Computed values

amorphous InGaZnO4 with a low mass density of 4.75 g cm⁻³, hydroxyl's O at interstitial H (charge +1) by LAK with a full core hole on r2SCAN geometries (remark: such values missed their lab check; a learned potential made the glass; some sites aren't minima in HSE06; some sites include a lasting rearrangement of the glass) -> shift of the onset of the O K-edge absorption (relative to the same atom without the defect, mean over the 3 sites where it's bonded to 2 In and 1 Ga) 1.89 eV, shift of the onset of the O K-edge absorption (relative to the same atom without the defect, mean over the 3 sites where it's bonded to 3 In) 2.30 eV, shift of the onset of the O K-edge absorption (relative to the same atom without the defect, mean over the 3 sites where it's bonded to 1 In and 1 Ga) 1.83 eV, shift of the onset of the O K-edge absorption (relative to the same atom without the defect, mean over the 4 sites where it's bonded to 1 In, 1 Ga and 1 Zn) 2.01 eV, shift of the onset of the O K-edge absorption (relative to the same atom without the defect, mean over the 7 sites where it's bonded to 1 In and 2 Zn) 1.98 eV
amorphous In-Zn-O with In:Zn = 1:1, O atom (bonded to 3 In and 1 Zn; 3.99 Å from the defect) at interstitial H (charge +1; as a hydroxyl; nearest metals Zn at 2.5 Å, In at 2.6 Å, In at 2.6 Å, In at 2.7 Å and In at 3.1 Å) by LAK on r2SCAN geometries (remark: such values missed their lab check; a learned potential made the glass; includes a lasting rearrangement of the glass) -> quadrupole coupling C_Q of ¹⁷O 2.08 MHz
AgCl(100) slab, reaction Ag* + Cl* + H(Me2amd)(g) → Ag(Me2amd)* + HCl(g) (Me2amd = N,N'-dimethylacetamidinate) at a top Ag atom (originally bonded to 4 Cl), 1.81 nm² cell by r2SCAN+rVV10 (remark: not checked against measurements; the whole slab distorted, so it may not be the real surface) -> reaction energy of the ligand's uptake 0.50 eV
sixfold-coordinated site on GaF3(01-12), reaction Ga* + 3 F* + 3 CH3OH(g) → Ga vacancy + Ga(OCH3)3(g) + 3 HF(g) at a top Ga atom (originally bonded to 6 F), 2.01 nm² cell by ωB97M-V//r2SCAN+rVV10 (remark: r2SCAN+rVV10 missed its lab check on which materials etch) -> overall reaction energy per atom removed 5.18 eV
clean C54 TiSi2(001) surface, intact adsorbed Si(OEt)4, coverage 0.64 per nm² by r2SCAN on r2SCAN+rVV10 geometries (remark: the thin slab distorts; the surface is metastable, as it has a lower form) -> work function with the adsorbate 3.45 eV
H-elimination step cyclo[C(CH3)CH2CH2CH2CH2]* → cyclo[C(CH3)CH2CH2CH2CH]* + H* on an Rh(100) slab by optB88-vdW//rev-vdW-DF2 (remark: the same calculation in rev-vdW-DF2 missed its lab check) -> activation barrier from the adsorbed reactant 0.15 eV
C (Fd-3m), Be on C's site next to Si on C's site, charge 0, atom: Be with 6 C at 1.62 to 1.95 Å and 1 Si at 1.95 Å, part of the defect by r2SCAN ΔSCF (remark: such values missed their lab check, which had only other elements; one k-point can split like atoms by about 0.3 eV) -> core-level Be 1s binding-energy shift (relative to Be on C's site at charge -2) 6.68 eV
zinc-blende ZnS (F-43m), Ti on Zn's site, net spin 1 μB at charge +1 and 2 μB at charge 0 by HSE06 (remark: such energies were too low in their lab check) -> vertical emission energy if radiative (electron capture at charge +1) 1.12 eV, vertical photoionization energy (electron release from charge 0) 1.88 eV, vertical emission energy if radiative (hole capture at charge 0) 1.49 eV, vertical photoionization energy (hole release from charge +1) 2.25 eV
reaction Hf(CH3)2Cp2* → Hf(CH3)Cp2* + CH3* on Hf/N-terminated HfN(100) by harmonic transition-state theory on rev-vdW-DF2 (remark: this method missed its lab check on barriers; an adsorbed state has a lower form, perhaps behind a barrier) -> log10 of the forward rate constant in s⁻¹ (200 °C) 4.5, log10 of the forward rate constant in s⁻¹ (300 °C) 5.8, log10 of the forward rate constant in s⁻¹ (400 °C) 6.7
quartz (SiO2) (P3221), nearest-neighbor P_Si–v_Si pair, net spin 0 μB at charge -1 and 1 μB at charge -2 by HSE06 + one-dimensional multiphonon theory (remark: a lower electronic state was found; one charge is never the lowest (negative U); one vibration describes it poorly; the repulsion is overstated; such values missed their lab check badly, and real capture can be far faster) -> direct multiphonon capture cross-section at 300 K (electron capture at charge -1) 2e-21 cm², direct multiphonon capture cross-section at 150 K (electron capture at charge -1) 4e-24 cm², direct multiphonon capture cross-section at 450 K (electron capture at charge -1) 4.3e-20 cm², direct multiphonon capture coefficient at 300 K (electron capture at charge -1) 3.4e-14 cm³/s, activation energy of the capture cross-section near 300 K (electron capture at charge -1) 0.21 eV
short-circuited capacitor of tetragonal P4mm PbZr0.5Ti0.5O3(001) with TiN(001) electrodes, 17 cation planes thick, ending in PbO, ordered alloy, rock-salt TiN strained to fit the film, abrupt single-domain model by r2SCAN+rVV10 (remark: not checked against measurements; the electrode is strained by up to 5.5%) -> out-of-plane strain in the film's middle (relative to the bulk at the same in-plane lattice) 0.5 %
isolated Au adatom on monolayer MoS2 under 1.5% biaxial tensile strain by PBEsol (remark: the same calculation in r2SCAN+rVV10 missed its lab check on barriers) -> hopping diffusion barrier in the easiest direction 0.034 eV
amorphous In-Ga-Zn oxide (In:Ga:Zn = 4:1:1), In atom (bonded to 6 O; 2.89 Å from the defect) at interstitial H (charge -1; as H on metal; nearest metals In at 1.9 Å, In at 2.0 Å, In at 2.7 Å, In at 2.9 Å and In at 3.5 Å) by HSE06 on r2SCAN geometries (remark: such values missed their lab check, which had only other elements; a learned potential made the glass; usually not the lowest form at this charge) -> quadrupole coupling C_Q of ¹¹⁵In -227 MHz
a shorted capacitor of polar (Pca21) Hf0.5Zr0.5O2 (001) between Mo(110) electrodes, 8 cation planes thick, ordered alloy, at +1% biaxial strain, bcc Mo strained to fit the film, abrupt single-domain model, polarization counted from cubic fluorite by PBEsol on r2SCAN+rVV10 geometries (remark: the same calculation in r2SCAN+rVV10 missed its lab check; includes any change in the interface's bonding) -> change in the electron barrier on polarization switching (pointing away from the electrode minus toward it) 0.17 eV
Si(111), with one H on each top Si atom, reacted acetone (turned into C3H7O (with H from the slab, on Si)), coverage 0.87 per nm² by r2SCAN on r2SCAN+rVV10 geometries (remark: other products may be lower) -> shift of the vacuum level by the adsorbate (relative to the adsorbate-free surface) -0.23 eV
isolated Ru atom on defective free-standing ML 1T-SnS2 (one V_S, upper S sublayer), where it lands from above by r2SCAN+rVV10 -> shortest Ru-S distance 2.28 Å